Calculated properties

PET-OMat-S (machine-learned potential) gives MoRuN2 (P6_3/mmc) a ΔE_f of -0.01 eV/atom. mBJ predicts that KInH2O2 (Pm) has a calculated minimum vertical band gap of 1.245 eV.